{"compound": "α-cristobalite SiO2(101) with 4.9 single silanols per nm²", "system": "etch step (*O)2GeF2 + HF(g) + H2O(g) → (*O)GeF3 + *OH + H2O(g) (HF breaking the Ge-O back bond, with H2O as the proton's relay; once the site has reacted with 1 HF; Ge in place of the reacting Si atom), 1.63 nm² cell", "method": "HSE06-D3(BJ)//r2SCAN+rVV10", "remark": "not checked against measurements", "pre-reaction coadsorption energy of the two molecules (negative values indicate binding) [eV]": -1.43, "ΣE(isolated products) − ΣE(isolated reactants) [eV]": -0.24, "ΔE (separated reactants → adsorbed products) [eV]": -0.84, "desorption energy of the gas-phase product [eV]": 0.60}
{"compound": "a-Si2N2O slab carrying 1.7 NH2, 3.4 OH and 3.4 NH per nm² of surface", "system": "etch step (*N)(*O)2Si(OH) + H2O(g) + H2O(g) → (*O)2Si(OH)2 + *NH + H2O(g) (H2O breaking the Si-N back bond, with a second H2O as the proton's relay), Si site with initial Si-O bond lengths of 1.62, 1.63 and 1.63 Å and Si-N of 1.71 Å, cleavage of the 1.71 Å bond, 1.18 nm² surface cell", "method": "RPBE//r2SCAN+rVV10", "remark": "not checked against measurements; one patch of a glass that a learned potential made; one site of one small amorphous model; the surface is metastable, as it has a lower form", "pre-reaction coadsorption energy of the two molecules (negative values indicate binding) [eV]": -0.51, "ΔE on going from isolated reactants to isolated products at the preferred site among those tested [eV]": 0.44}
{"compound": "Ge(111) surface with each topmost Ge atom bonded to one H atom", "system": "etch step (*Ge)2GeF2 + HF(g) + HF(g) → (*Ge)GeF3 + *GeH + HF(g) (HF breaking the Ge-Ge back bond, with a second HF as the proton's relay; once the site has reacted with 1 HF), 1.25 nm² supercell", "method": "HSE06-D3(BJ)//r2SCAN+rVV10", "remark": "not checked against measurements", "pre-reaction coadsorption energy of the two molecules (negative values indicate binding) [eV]": -0.86, "ΣE(isolated products) − ΣE(isolated reactants) [eV]": 0.05, "ΔE (separated reactants → adsorbed products) [eV]": -0.25, "desorption energy of the gas-phase product [eV]": 0.30}
{"compound": "β-Si3N4(0001) surface with 6.0 NH2/nm² and 6.0 NH/nm²", "system": "reaction N-Zr(NEtMe)3* + NH3 + NH3 → N-Zr(NH2)(NEtMe)2* + HNEtMe + NH3 (co-reactant's ligand exchange; following N-H* + Zr(NEtMe)4 → N-Zr(NEtMe)3* + HNEtMe; the grafted Zr is bonded to one NH and one NH2 of the surface), 1.50 nm² surface cell", "method": "RPBE//r2SCAN+rVV10", "remark": "not checked against measurements; includes a rearrangement of the surface", "joint adsorption energy of both molecules before reaction, negative if bound [eV]": -0.20}